Compound & Space group & System & Functional & Remark & Result \\
\hline
GaAl$_{2}$N$_{3}$ & No. 36 & gallium-site mercury (Hg$_{Ga}$), 1 out of 4 & vdW-DF-C09 & - & theoretical gap between filled and empty levels 0.000 eV \\
LiSbSe2 & P21/m & Ge substituting for Sb, 25% Ge & HSE & doubtful: the step to a band edge, which was taken from another method's bands, may not hold here & theoretical gap between filled and empty levels 0.000 eV \\
In$_{2}$AlP$_{2}$As & No. 156 & arsenic-site silicon (Si$_{As}$), 1 out of 4 & HSE & - & theoretical gap between filled and empty levels 0.000 eV \\
WMoS$_{2}$Te$_{2}$ & No. 187 & neutral molybdenum-on-tungsten antisite (Mo$_{W}$), simulation box of 24 atoms & HSE & - & theoretical gap between filled and empty levels 0.074 eV \\
LiCuAl10O16 & P2/m & - & r2SCANh & - & theoretical gap between filled and empty levels 2.122 eV \\
SnGe$_{4}$Si & No. 156 & germanium-site indium (In$_{Ge}$) (site 7 of 8), 1 out of 24 & GGA-PBE & - & theoretical gap between filled and empty levels 0.000 eV \\
ZrSi5N8 & I-4 & V substituting for Si (site 1 of 2), 1 in 10 & HSE & - & theoretical gap between filled and empty levels 2.234 eV; largest spin moment on one atom 0.958 μB \\
LiMnRhO$_{4}$ & No. 74 & neutral vacancy on the manganese sublattice (V$_{Mn}$), simulation box of 28 atoms & PBEsol+U & - & theoretical gap between filled and empty levels 0.000 eV \\
Hg$_{4}$ZnTe$_{5}$ & No. 8 & - & PW91 & - & theoretical gap between filled and empty levels 0.000 eV \\
Ge$_{2}$Si & No. 156 & germanium-site indium (In$_{Ge}$) (site 6 of 8), In doping level: 12.5% & HSE & - & theoretical gap between filled and empty levels 0.000 eV \\
In$_{4}$PAs$_{2}$Sb & No. 6 & neutral vacancy on the indium sublattice (V$_{In}$) (next to 3 As and 1 Sb), simulation box of 32 atoms & PBE+D3 & - & theoretical gap between filled and empty levels 0.000 eV \\
SnSi3 & P-4m2 & neutral Sn-on-Si antisite (next to 2 Si and 2 Sn), 32-atom cell & GGA-PBEsol & - & theoretical gap between filled and empty levels 0.050 eV \\
Zn2STe & R3m & Sb substituting for Te, 1 in 7 & LDA & - & theoretical gap between filled and empty levels 0.000 eV \\
Hf$_{2}$ZrSnS$_{8}$ & No. 10 & hafnium-site bismuth (Bi$_{Hf}$) (site 2 of 2), 1 out of 4 & GGA-PBEsol & - & theoretical gap between filled and empty levels 0.000 eV \\
HfZrSe$_{4}$ & No. 11 & - & GGA-PBE & - & theoretical gap between filled and empty levels 0.176 eV \\
Ge$_{2}$BiSbTe$_{5}$ & No. 8 & antimony-site cadmium (Cd$_{Sb}$), 1 out of 4 & LDA & - & theoretical gap between filled and empty levels 0.000 eV \\
Cd$_{2}$Zn$_{2}$S$_{3}$Te & No. 156 & zinc-site indium (In$_{Zn}$) (next to 4 S), In doping level: 25% & r²SCAN & - & theoretical gap between filled and empty levels 0.000 eV \\
TaVO5 & P21/m & N substituting for O (site 2 of 5), 10% N & HSE & - & theoretical gap between filled and empty levels 0.000 eV; net spin moment of the cell 0.997 μB; largest spin moment on one atom 0.524 μB \\
SnSi$_{2}$Ge$_{3}$ & No. 31 & germanium-site antimony (Sb$_{Ge}$) (next to 4 Si), Sb doping level: 8.33% & GGA-PBEsol & - & theoretical gap between filled and empty levels 0.000 eV \\
Li$_{6}$SbBi & No. 166 & bismuth-site tin (Sn$_{Bi}$), biaxially strained by -0.5% in the (0001) plane ({111} in cubic notation), substituted fraction 1/4 & GGA-PBE & - & theoretical gap between filled and empty levels 0.000 eV \\
HfSSe & P-3m1 & P substituting for S, 12.5% P & HSE & - & theoretical gap between filled and empty levels 0.000 eV \\
CdHg$_{3}$Te$_{4}$ & No. 215 & tellurium-site arsenic (As$_{Te}$), As doping level: 25% & GGA-PBEsol & - & theoretical gap between filled and empty levels 0.000 eV \\
Sn$_{2}$GeSi$_{5}$ & No. 8 & neutral native silicon interstitial (Si$_{i}$), simulation box of 32 atoms & AM05 & - & theoretical gap between filled and empty levels 0.066 eV \\
Ga$_{5}$Al$_{2}$Sb$_{7}$ & No. 44 & gallium-site indium (In$_{Ga}$) (site 1 of 3), 1 out of 10 & LDA & - & theoretical gap between filled and empty levels 0.162 eV \\
CsAg$_{2}$In$_{2}$As$_{3}$ & No. 115 & indium-site tin (Sn$_{In}$), doped with 25% tin and biaxially strained by -0.75% in the (001) plane & LAK & - & theoretical gap between filled and empty levels 0.000 eV \\
Ga$_{3}$B$_{4}$As$_{7}$ & No. 8 & - & HSE06@PBE & doubtful & theoretical gap between filled and empty levels 0.999 eV \\
In$_{4}$PbTe$_{3}$ & No. 140 & - & GGA-PBEsol & - & theoretical gap between filled and empty levels 0.000 eV \\
Si2GeSn & P-4m2 & neutral Si vacancy, under +2.4% of biaxial strain in the (001) plane, 32-atom cell & LDA & - & theoretical gap between filled and empty levels 0.000 eV \\
ZrSnS$_{4}$ & No. 10 & - & r2SCAN+rVV10 & - & theoretical gap between filled and empty levels 0.059 eV \\
NaCl-type LiH & - & lithium-site nickel (Ni$_{Li}$), Ni doping level: 12.5% & GGA-PBE & doubtful: the moment doesn't fit the electron count, so bands are partly filled on this k-mesh & theoretical gap between filled and empty levels 0.000 eV \\
ZrSnSe$_{4}$ & No. 164 & neutral vacancy on the selenium sublattice (V$_{Se}$) (site 2 of 4), simulation box of 36 atoms & PBE+D3(BJ) & doubtful: the moment doesn't fit the electron count, so bands are partly filled on this k-mesh & theoretical gap between filled and empty levels 0.000 eV \\
In$_{7}$P$_{5}$As$_{2}$ & No. 160 & phosphorus-site tin (Sn$_{P}$) (site 5 of 5), Sn doping level: 6.67% & GGA-PBE & - & theoretical gap between filled and empty levels 0.000 eV \\